Relaxed structures from a DFT study of the reaction ScI3* + Al* → ScI2* + AlI* on Al/Sc-terminated Al3Sc(111) precovered with 16.4 Al per nm²

They can include metastable forms and reference structures, such as a clean host or a free molecule. Learned potentials proposed many of the starting structures, and made any amorphous part.

A slab (Al67Sc16), relaxed in rev-vdW-DF2 with the first 32 atoms held:
83
Lattice="11.5808 0 0 -5.7904 10.0292 0 0 0 27.5" pbc="T T F"
Sc 0 0 6
Al 2.895 0 6
Sc 5.79 0 6
Al 8.686 0 6
Al -1.448 2.507 6
Al 1.448 2.507 6
Al 4.343 2.507 6
Al 7.238 2.507 6
Sc -2.895 5.015 6
Al 0 5.015 6
Sc 2.895 5.015 6
Al 5.79 5.015 6
Al -4.343 7.522 6
Al -1.448 7.522 6
Al 1.448 7.522 6
Al 4.343 7.522 6
Al 1.448 0.836 8.364
Al 4.343 0.836 8.364
Al 7.238 0.836 8.364
Al 10.133 0.836 8.364
Sc 0 3.343 8.364
Al 2.895 3.343 8.364
Sc 5.79 3.343 8.364
Al 8.686 3.343 8.364
Al -1.448 5.85 8.364
Al 1.448 5.85 8.364
Al 4.343 5.85 8.364
Al 7.238 5.85 8.364
Sc -2.895 8.358 8.364
Al 0 8.358 8.364
Sc 2.895 8.358 8.364
Al 5.79 8.358 8.364
Al -0.01 1.679 10.746
Sc 2.873 1.694 10.747
Al 5.783 1.669 10.731
Sc 8.686 1.663 10.731
Al 1.407 4.186 10.718
Al 4.351 4.175 10.711
Al 2.894 6.714 10.715
Al -1.464 9.194 10.733
Al 1.45 9.195 10.745
Al 4.353 9.195 10.745
Al -1.46 4.193 10.751
Al 7.24 4.173 10.777
Al -2.903 6.673 10.773
Sc 0.003 6.705 10.758
Sc 5.784 6.662 10.765
Al -4.348 9.192 10.759
Sc 2.881 5.039 12.997
Al 2.918 0.01 13.057
Al -1.437 2.532 13.074
Al 4.354 2.538 13.099
Al 7.258 2.463 13.105
Al -0.025 5.019 13.104
Al 4.32 7.549 13.112
Al 7.209 7.553 13.107
Sc -0.016 10.005 13.085
Sc 0.009 0.022 13.185
Al 1.48 2.554 13.168
Al -1.475 7.497 13.163
Al 1.451 7.508 13.243
Al 2.861 10.003 13.176
Al 5.73 5.027 13.267
Sc 8.635 5.01 13.268
Al 0.03 2.07 15.355
Al 1.31 4.464 15.447
Al 7.212 0.955 15.506
Al 4.526 1.276 15.473
Al 6.641 3.498 15.518
Al 3.999 3.963 15.483
Al 3.397 6.61 15.47
Al -3.296 7.04 15.495
Al 5.703 8.236 15.497
Al 9.185 3.004 15.592
Al -1.051 8.562 15.589
Al -3.582 9.718 15.581
Al 9.696 0.237 15.731
Al -1.011 5.681 15.674
Al 1.541 8.368 15.97
Al 5.911 5.816 16.388
Al 2.274 2.181 16.784
Al 8.393 4.954 17.148
Al 0.248 0.223 17.323
